Simulation summary

At the PET-OMat-S (machine-learned potential) level, MoGeO4 (space group I41md, tetragonal) (remark: without LO-TO splitting) shows a highest-frequency Γ mode without LO–TO splitting of 773 cm⁻¹.
At the DFT-PBEsol level, the (100) surface of Cd4SnSe5 (space group I4/mmm) (8.1 Å film) shows an E_surf of 0.36 J/m².
At the DFT-HSE06 level, a neutral Pd-on-Mg antisite in MgPd2Cu (space group P4/mmm) (32-atom cell) shows a mean density of states in a window of roughly ±0.4 eV centred on E_F of 0.182 states/eV per atom.
According to DFT-r2SCAN, Au4ScCa3 (space group P4/mmm, tetragonal) has a volume of 22.4 Å³ per atom.
At the r²SCAN+D3(BJ) level, the neutral O(i) defect in UH2O4 (space group Cmce, orthorhombic) (56-atom cell, μ_i = μ_i(pure element)) shows a formation energy of 1.40 eV.
At the DFT-PBEsol level, the neutral Va(Se) defect (site 2 of 4) in a sheet of TiHf2Se4Te2 (27-atom cell, μ_i = μ_i(pure element)) shows a formation energy of 2.84 eV.
At the MACE-MPA-0 (machine-learned potential) level, the Mo(Ni) defect in In3Ni2 (space group P-3m1, trigonal) (1/12 substitution) shows a substitution energy of 1.81 eV.
At the DFT-r2SCAN level, the (110) surface of Pd4SiP (space group I41/amd) (4.0 Å film) shows a WF of 4.92 eV.
According to HISS, the Cd(Zn) defect (next to 2 Br and 2 Cl) in Zn2Cl3Br (space group Pmm2, orthorhombic) (1/8 substitution) has a calculated widest DOS gap near the Fermi level E_F of 4.910 eV and a calculated E_gap (HOMO-LUMO) of 4.910 eV.
According to DFT-r2SCAN, Nb5BGe3 (space group P63/mcm, hexagonal) has a unit cell dimension a of 7.739 Å and a unit cell dimension c of 5.333 Å.
At the DFT-HSE06 level, the Pb(Bi) defect in BiNiF5 (space group C2/c, monoclinic) (1/4 substitution) (remark: not the ground state; doubtful: the cell isn't fully relaxed) shows a calculated widest DOS gap near the Fermi level E_F of 3.490 eV, a calculated E_gap (HOMO-LUMO) of 1.383 eV, a total magnetic moment per cell of 7 Bohr magnetons and a maximum site-projected spin moment of 1.789 Bohr magnetons.
At the BEEF-vdW level, a 2D slab of BiSb2GaTe6 (space group Cm, monoclinic) (3 ML) shows an E_vac − E_VBM of 4.98 eV.